First-principles data

Within DFT-r2SCAN, YMnC2 (Amm2) is found to have a density of states at the Fermi level of 0.30 per eV per atom. Within DFT-r2SCAN, Ag2Au3Al (Cmmm) is found to have a density of states at the Fermi level of 0.28 per eV per atom. Within DFT-r2SCAN, KPdBrF2 (Cmcm) is found to have a density of states at the Fermi level of 0.23 per eV per atom. Within DFT-r2SCAN, LaCuGeF (P4/nmm) is found to have a density of states at the Fermi level of 0.35 per eV per atom. Within DFT-r2SCAN, ZrTi2Ni2Pd2As4 (Pm) is found to have a density of states at the Fermi level of 0.24 per eV per atom. TiNbCrIr (F-43m) was studied in DFT-r2SCAN, where its density of states at the Fermi level equals 0.27 per eV per atom. WCr2B4 (Immm) was studied in DFT-r2SCAN, where its density of states at the Fermi level equals 0.29 per eV per atom. Within DFT-r2SCAN, Ba2Pd6ZnB (R-3m) is found to have a density of states at the Fermi level of 0.31 per eV per atom. Within DFT-r2SCAN, SrIrSiN (P4/nmm) is found to have a density of states at the Fermi level of 0.096 per eV per atom. Within DFT-r2SCAN, Ni3IrGa2 (P2/m) is found to have a density of states at the Fermi level of 0.65 per eV per atom. Within DFT-r2SCAN, YRh4Ag (F-43m) is found to have a density of states at the Fermi level of 1.09 per eV per atom. Within DFT-r2SCAN, EuPdZn (Pnma) is found to have a density of states at the Fermi level of 0.57 per eV per atom.